DFT results

ScTaO4 (space group P-4m2), at 4.5 GPa by DFT-PBEsol => volume 10.2 Å³ per atom
ordered Cd0.8Hg0.2S (space group Imm2) by PET-MAD-S 1.6+D3(BJ) (machine-learned potential) => shear modulus (Hill average) 12.93 GPa, Young's modulus (Hill average) 36.24 GPa
TlSrHg2 (space group Fm-3m) by DFT-PBEsol => lowest optical phonon at the zone centre (negative if imaginary) 60.60 cm⁻¹
ordered Sc0.5In0.5N (space group R-3m), (0001)-plane biaxial strain: -1.2% by DFT-PBEsol (remark: without LO-TO splitting) => highest zone-center phonon 595 cm⁻¹
WMo3S6Se2 (space group Pm), +1% uniaxial strain along [010] by PBE0@PBE => theoretical band gap 1.99 eV
Hg2CdSTe2 (space group Imm2) by DFT-PBE (remark: without LO-TO splitting) => highest zone-center phonon 223 cm⁻¹
Al3Ta3N8 (aluminum tantalum nitride) (space group Pm), +1.5% biaxial (001) strain at constant perpendicular cell length by DFT-PBEsol (remark: doubtful) => electron effective mass 1.06 electron masses
TiCoNiSi2 (titanium cobalt nickel silicide) (space group I-4m2) by DFT-PBEsol => formation energy -0.69 eV per atom
ordered AlAs0.25P0.75 (space group P-43m), (111)-plane biaxial strain: +1.5% by MACE-MPA-0 (machine-learned potential) (remark: without LO-TO splitting) => highest zone-center phonon 395 cm⁻¹
MnPdF4 (manganese palladium fluoride) (space group Cmmm), ISPIN = 1 by DFT-PBEsol => energy relative to the ferromagnetic start 1767 meV per Mn atom
intermetallic Ag2CuIn (space group P3m1) by DFT-PBE => volume 18.0 Å³ per atom
Tm5DyMn6Si6 (thulium dysprosium manganese silicide) (space group Imm2) by DFT-PBE => lattice constant a 4.118 Å, lattice constant b 20.64 Å, lattice constant c 7.518 Å
TaVO5 (tantalum vanadium oxide) (space group P21/m) by DFT-PBEsol => shortest distance from V to its first shell of neighbours 1.590 Å, longest distance from V to its first shell of neighbours 1.995 Å
LaMnCrIr2As12 (space group P-1) by SevenNet-0 (machine-learned potential) => volume 18.6 Å³ per atom
VOBr (vanadium(III) oxybromide), two-dimensional (2D) nanosheet, both in-plane lattice constants changed by +1.5% by DFT (LDA) => magnetic moment 0.66 μB per atom
ordered Ga0.2Al0.8P (space group I-4m2), (001)-plane biaxial strain: +0.5% by DFT-PBE => energy relative to the unstrained cell 0.391 meV/atom, mean in-plane stress, positive in tension 0.635 GPa
Cd3ZnTe2Se2 (space group Amm2) by vdW-DF-cx => volume 29.5 Å³ per atom
GeSi5 (space group Imm2) by GLLB-SC => theoretical smallest direct gap 1.464 eV
GeS (germanium monosulfide) (space group P63/mmc) by PET-MAD-S 1.6 (machine-learned potential) => energy relative to the rocksalt structure 53.04 meV/atom
YSi3 (space group Pm-3m), at 10 GPa by DFT-PBEsol (remark: doubtful) => density of states within about 0.2 eV of the Fermi level 0.447 states/eV per atom
NaTaS3 (space group R3c) by DFT-HSE06 => theoretical band gap 1.44 eV
Y3AlO6 (space group Cm) by MACE-MPA-0+D3(BJ) (machine-learned potential) => bulk modulus 75 GPa
IrAu3N (space group Pm-3m) by DFT-PBEsol => density of states within about 0.2 eV of the Fermi level 0.677 states/eV per atom
KLaSi4 (space group Pmmm) by PET-MAD-S 1.6 (machine-learned potential) => formation energy -0.30 eV per atom